| crystal | space group | case | functional | remark | result |
|---|---|---|---|---|---|
| Q³ α-cristobalite SiO2(101) surface (4.9 SiOH nm⁻²) | - | band of the bend of CH bonded to two C and Hf (mixed with the C-C stretch of CH bonded to two C and Hf; the highest in wavenumber of 6 such; 2 modes per cell) at the reacting site after the step O-H* + HfCp(NMe2)3 → O-Hf(C5H5)(NMe2)2* + HNMe2, cell covering 1.6 square nanometres | r2SCAN+rVV10 | not checked against measurements; the product may have lower forms | integrated IR absorption intensity per cell, polarised along the surface normal 2.2 km/mol |
| alpha-Al2O3 | R-3c | Be on Al's site, charge +3, Be relaxed off the site, no free-carrier scattering, averaged over directions | HSE06 (partly with r2SCAN force constants) + T-matrix and Boltzmann transport | the same calculation in r2SCAN missed its lab check on dopants that give free carriers; the defect's scattering is probably a little low | κ_lat(300 K) at a defect concentration of 1×10¹⁷ cm⁻³ 37.3 W/(m K); κ_ph (T = 300 K, n_def = 1 × 10¹⁸ cm⁻³) 37.2 W/(m K); κ_L at 300 K with 1 × 10¹⁹ defects/cm³ 35.9 W/(m K); lattice contribution to the thermal conductivity at 300 K with 1 × 10²⁰ defects per cm³ 27.8 W/(m K); κ_lat(300 K) at a defect concentration of 1×10²¹ cm⁻³ 13.6 W/(m K) |
| dissociative (e,2e) reaction of gas-phase InH2(NH2) leading to neutral InH(NH2) and the H⁺ ion | - | - | PBE0-D3(BJ)//ωB97X-D3(BJ) | not checked against measurements | thermochemical reaction threshold ΔE(0 K) 16.57 eV |
| Si-doped zinc-blende Al0.75Sc0.25N (12.5% of cation sites) with 4.17% compensating cation vacancies | - | stress-free, Al28Sc12Si6N48 SQS supercell, one configuration | r2SCAN+rVV10 | - | effective coordination number around N 3.5; average bond length of N 1.896 angstrom |
| initially unpassivated ruthenium (0001) surface with oxygen adsorbed to an areal density of 11.9 atoms/nm² | - | reaction H2O(g) → O(surface) + H2(g), simulation cell with a 0.76 nm² cross-section parallel to the surface | RPBE//r2SCAN+rVV10 | r2SCAN+rVV10 missed its lab check | mean differential reaction energy over the range from zero to this coverage 0.32 eV |
| the gas-phase dissociation SiF2(NH2) → SiF2 + NH2 | - | - | PBE0-D3(BJ)//ωB97X-D3(BJ) | not checked against measurements | BDE at 0 K 2.65 eV |
| bare monoclinic ZrO2(001) | - | etch step *Zr + *OH + HF(g) → *Zr-F + H2O(g) (HF turning OH into H2O; once the site has reacted with 1 HF), 1.07 nm² cell | r2SCAN+rVV10 | the surface is metastable, as it has a lower form | Bader atomic charge of the reacting oxygen atom in the transition-state structure -1.31 e; Bader atomic charge of the reacting fluorine atom in the transition-state structure -0.74 e; Bader atomic charge of the reacting hydrogen atom in the transition-state structure 0.68 e |
| WCl5 adsorbate on 4H-SiC(0001) with a complete Si–H termination layer | - | adsorbed without dissociation, 1.02/nm² | r2SCAN+rVV10 | not checked against measurements | adsorbate binding energy E_b (more negative = stronger binding) -0.36 eV |
| C6H6/W(110) | - | 1.78 nm² of surface per periodic cell | r2SCAN+rVV10//rev-vdW-DF2 | not checked against measurements; a forced packing, past saturation | mean adsorption energy per adsorbate at 3.9 per nm² (negative values mean binding) -1.35 eV |
| perovskite CaTiO3:La,N (1 La_Ca + 1 N_O per 8 f.u.) | - | most stable configuration found, fully relaxed, P1 symmetry, pseudocubic a ≤ b ≤ c | r2SCAN+rVV10 | not checked against measurements; functionals disagree on how polar it is; includes local shifts around the defects | avg. Ti polar shift ∥ a 0.014 angstrom; average polar displacement of Ti along b 0.034 angstrom; site-averaged Ti polar displacement δ_c 0.003 angstrom |
| BBB(ads) → B2(ads) + B(ads) on the Ir(211) surface | - | - | rev-vdW-DF2 | the saddle has no imaginary mode on a rigid slab; the surface itself rearranges; the barrier may be too low, as DFT didn't follow the whole path | d_TS(B–B) of the breaking bond 2.70 angstrom; total net Bader charge of the adsorbed species in the TS geometry 0.99 e; ZPE correction to E_a,fwd -0.02 eV |
| an O vacancy near the interface of amorphous Al2O3 on amorphous In3GaZn2O8 | - | 1.4 Å into the amorphous Al2O3 from interface 2, total charge +1, reaction: H in the O vacancy → the vacancy + H on a nearby anion | HISS | one path at one site in one model; not checked against measurements | E_a (forward) 2.22 eV |
| Si(100)(2×1)-H, one H atop each dimer atom | - | etch step (*Si)2(*SiH)SiH + HF(g) → (*Si)(*SiH)SiHF + *SiH (HF breaking the Si-Si back bond), simulation cell with a 1.18 nm² cross-section parallel to the surface | transition-state theory on rev-vdW-DF2//r2SCAN+rVV10 | r2SCAN+rVV10 missed its lab check on barriers | common logarithm of the reaction frequency per free site in s⁻¹ at 25 °C, gas supplied at 1 Torr -17.9; common logarithm of the reaction frequency per free site in s⁻¹ at 250 °C, gas supplied at 1 Torr -8.8; common logarithm of the reaction frequency per free site in s⁻¹ at 600 °C, gas supplied at 1 Torr -3.8; log10(k/s⁻¹) from the adsorbed state at 25 °C -11.6; log10(k/s⁻¹) from the adsorbed state at 250 °C -1.4 |
| gaseous Sn(SH) | - | name: (sulfanyl)tin | ωB97X-D3(BJ) | - | Hirshfeld charge on Sn 0.17 e; Hirshfeld charge on the SH ligand -0.17 e; Hirshfeld spin population ρ_spin(Sn) 0.92; Hirshfeld spin population on the sulfanyl ligand 0.08 |
| atomic F adsorbed on bare WC(0001), ending in W | - | coverage of 1.14 nm⁻² | r2SCAN+rVV10 | this method missed its lab check | adsorbate binding energy E_b (more negative = stronger binding) -5.28 eV; adsorption energy with respect to 1/2 F2(g) -4.42 eV |
| bare TiN(100) | - | reaction toluidine → C7H8N* + H* (by N-H scission, with the H going to the surface's N; toluidine = p-toluidine), 1.16 nm² cell | RPBE//r2SCAN+rVV10 | r2SCAN+rVV10 missed its lab check on barriers | barrier height measured from the adsorbed state 0.99 eV; saddle-point energy relative to the isolated reactants 1.28 eV |